GdY3V4O16 (space group C222, #21) / r²SCAN / energy above hull 1 meV/atom / cohesive energy 6.64 eV/atom / density 4.56 g/cm³
YbFe6Ga6 (space group Immm, #71) / r²SCAN / magnetisation 0.78 T / spin polarisation at Fermi level 30 %